First-principles data

H<sub>6</sub>IrPbRb in P3m1, #156 by DFT (r2SCAN) => min. optical phonon freq. at Γ (imag. as negative) 57.55 cm⁻¹, average electronic part of the relative permittivity 4.683, mean long-wavelength refractive index 2.164, refractive index difference n<sub>e</sub> − n<sub>o</sub> -0.500